Calculated properties

ZnTlAlSe$_2$STe (#1) by rVV10 (remark: doubtful: it includes the strain energy of another functional's geometry) => energy relative to the composition-weighted average of ZnTlAlSe$_3$Te and ZnTlAlS$_3$Te in their P1 forms -1.575 meV atom⁻¹